{"formula": "trigonal Pd25Ge9", "sg": "P-3, trigonal", "case": "Pd-site Au (next to 3 Ge and 9 Pd), substitution level 1/25", "xc": "HSE06", "D(E) averaged from about 0.4 eV below to about 0.4 eV above EF [states/eV per atom]": 0.325}
{"formula": "monoclinic Cr2Si2O7", "sg": "C2/m, monoclinic", "case": "Cr-site Ni, substitution level 1/6", "xc": "r2SCAN", "remark": "not the ground state", "cell parameter a [Å]": 6.190, "lattice parameter b [Å]": 8.190, "unit-cell edge length c [Å]": 4.617, "⟨d⟩ from the doped site to its 6 NNs [Å]": 2.130, "relative change in volume per atom [%]": -0.469}
{"formula": "monoclinic SrSb2", "sg": "P2_1/m, monoclinic", "case": "(110) surface plane, thickness t = 6.4 Å", "xc": "PBEsol", "E_surf [J m⁻²]": 0.55}
{"formula": "tetragonal TaW6Al", "sg": "P4/mmm, tetragonal", "case": "Al-site Si, substitution level 1/4", "xc": "r2SCAN+D3(BJ)-ATM", "substitution energy E_sub [eV]": 0.07}
{"formula": "rhombohedral RbZn4P3", "sg": "R-3m, rhombohedral", "case": "P-site Si (4-fold site), substitution level 1/12", "xc": "r2SCAN", "remark": "doubtful: the moment doesn't fit the electron count, so bands are partly filled on this k-mesh", "calculated widest gap in the density of states around EF [eV]": 0.271, "calculated gap between the highest occupied and lowest unoccupied levels [eV]": 0.000}
{"formula": "trigonal Cd5ZnS4Te2", "sg": "P3m1, trigonal", "case": "Te-site P (site 2 of 2), substitution level 1/8", "xc": "AM05", "remark": "doubtful: the moment doesn't fit the electron count, so bands are partly filled on this k-mesh", "total magnetic moment per cell [μ_B]": 0.555, "maximum local spin moment [μ_B]": 0.135}
{"formula": "SnSi5C2Ge4", "sg": "P3m1", "case": "neutral Ge vacancy (site 3 of 4), 36-atom cell", "xc": "BLYP", "D(E) averaged from about 0.4 eV below to about 0.4 eV above EF [states/eV per atom]": 0.189}
{"formula": "monoclinic LaCoC2", "sg": "Cc, monoclinic", "case": "(010) surface plane, thickness t = 8.1 Å", "xc": "AM05", "remark": "doubtful: it includes the strain energy of another functional's geometry", "E_surf [J m⁻²]": 1.45}
{"formula": "CaLaPt4In2", "sg": "P-6m2", "case": "Pd substituting for Pt (next to 3 Ca, 3 In, 1 La and 4 Pt), 1 in 16", "xc": "rev-vdW-DF2", "D(E) averaged from about 0.4 eV below to about 0.4 eV above EF [states/eV per atom]": 0.438}
{"formula": "tetragonal Ag5Al2", "sg": "I4/mmm, tetragonal", "xc": "LDA", "D(E) averaged from about 0.2 eV below to about 0.2 eV above EF [states/eV per atom]": 0.257}
{"formula": "hexagonal AgCuFe2O4", "sg": "P-6m2, hexagonal", "xc": "HSE06", "calculated widest gap in the density of states around EF [eV]": 1.612, "calculated gap between the highest occupied and lowest unoccupied levels [eV]": 1.612, "maximum local spin moment [μ_B]": 4.218}
{"formula": "MgYCu4", "sg": "F-43m", "case": "Ni substituting for Cu, 1 in 16", "xc": "PBEsol", "D(E) averaged from about 0.4 eV below to about 0.4 eV above EF [states/eV per atom]": 0.496}
{"formula": "monoclinic Mg2TaN3", "sg": "C2/c, monoclinic", "case": "(110) surface plane, thickness t = 5.0 Å", "xc": "r2SCAN", "E_vac − E_CBM [eV]": 2.31}
{"formula": "monoclinic B6As5Sb", "sg": "Pm, monoclinic", "case": "neutral vacant B site (site 5 of 6), 48-atom host supercell", "xc": "r2SCAN", "average displacement of first-nearest-neighbor atoms away from the defect site [Å]": -0.074, "maximum displacement of a host atom from its unrelaxed position [Å]": 0.337}
{"formula": "rhombohedral Mo6Ni7", "sg": "R-3m, rhombohedral", "case": "(10-11) surface plane, thickness t = 8.0 Å", "xc": "LDA", "electron work function [eV]": 4.31}
{"formula": "tetragonal Nb5Te4", "sg": "I4/m, tetragonal", "case": "(101) surface plane, thickness t = 13.7 Å", "xc": "HSE06", "electron work function [eV]": 4.00}
{"formula": "monoclinic Na6CdGe2", "sg": "C2/m, monoclinic", "case": "(010) surface plane, thickness t = 5.2 Å", "xc": "HSE12s", "calculated bandgap [eV]": 0.00}
{"formula": "tetragonal Ti3Ge", "sg": "I4/mmm, tetragonal", "case": "Ge-site Sn, substitution level 1/9", "xc": "PBEsol", "substitution energy E_sub [eV]": 0.57}
{"formula": "tetragonal V5Mo4", "sg": "I4/mmm, tetragonal", "xc": "MACE-MPA-0 (machine-learned potential)", "remark": "without LO-TO splitting", "maximum zone-center phonon frequency (no LO-TO splitting) [1/cm]": 277}
{"formula": "orthorhombic Mg8SbAs3N2", "sg": "Amm2, orthorhombic", "xc": "r2SCAN", "D(E) averaged from about 0.4 eV below to about 0.4 eV above EF [states/eV per atom]": 0.430, "formation energy referenced to the I4/mmm phases of Mg4Sb2N and Mg4As2N [meV atom⁻¹]": 13.63}
{"formula": "tetragonal AgCl", "sg": "P4_2/mnm, tetragonal", "case": "(100) surface plane, thickness t = 14.1 Å", "experiment": "AgCl (Fm-3m): ionisation energy = 6 eV (photoemission threshold)", "xc": "mTASK", "E_vac − E_VBM [eV]": 5.76}
{"formula": "cubic Ti2CrIr", "sg": "Fm-3m, cubic", "case": "(110) surface plane, thickness t = 4.3 Å", "xc": "r2SCAN", "electron work function [eV]": 4.38}
{"formula": "TaAsO5", "case": "(100)-oriented film, thickness ≈ 10 Å, indices referred to the ordered cell", "xc": "PBEsol", "E_vac − E_CBM [eV]": 5.39}
{"formula": "tetragonal ThSiSe", "sg": "I4/mmm, tetragonal", "case": "neutral vacant Se site, 30-atom supercell, elemental reference states", "xc": "r2SCAN+D4", "formation enthalpy [eV]": 4.38}
{"formula": "trigonal Ga6N4PAs", "sg": "P3m1, trigonal", "case": "neutral vacant Ga site (site 1 of 6), 36-atom host supercell", "xc": "PBEsol+D3(BJ)", "remark": "doubtful: the moment doesn't fit the electron count, so bands are partly filled on this k-mesh", "total magnetic moment per cell [μ_B]": 1.606, "maximum local spin moment [μ_B]": 0.176}
{"formula": "rhombohedral Ca2PtNi3", "sg": "R-3m, rhombohedral", "case": "Ca-site Sr, substitution level 1/8", "xc": "MS-B86bl", "remark": "doubtful: it includes the strain energy of another functional's geometry", "substitution energy E_sub [eV]": 0.67}
{"formula": "rhombohedral Ta2W5", "sg": "R-3m, rhombohedral", "case": "(0001) surface plane, thickness t = 19.3 Å", "xc": "LDA", "D(E) averaged from about 0.2 eV below to about 0.2 eV above EF [states/eV per atom]": 0.635}
{"formula": "monoclinic ScZrCoSi2", "sg": "C2/m, monoclinic", "case": "(001) surface plane, thickness t = 8.2 Å", "xc": "r2SCAN", "E_surf [J m⁻²]": 2.12}
{"formula": "hexagonal Co4PdNi", "sg": "P-6m2, hexagonal", "case": "(11-20) surface plane, thickness t = 3.8 Å", "xc": "r2SCAN", "E_surf [J m⁻²]": 2.28}
{"formula": "trigonal Cs2MoF6", "sg": "P-3m1, trigonal", "case": "neutral H interstitial, 27-atom host supercell", "xc": "r2SCAN", "total magnetic moment per cell [μ_B]": 7, "maximum local spin moment [μ_B]": 1.556}
{"formula": "monoclinic PdNiSb4", "sg": "P2_1/c, monoclinic", "xc": "HSE06", "D(E) averaged from about 0.4 eV below to about 0.4 eV above EF [states/eV per atom]": 0.290}
{"formula": "tetragonal TaRuPd2", "sg": "P4/mmm, tetragonal", "case": "Ru-site Fe, substitution level 1/8", "xc": "PBEsol+DMFT", "largest persistent d-electron local moment in the paramagnet [μ_B]": 2.188, "largest unscreened (instantaneous) d-shell local moment [μ_B]": 2.489}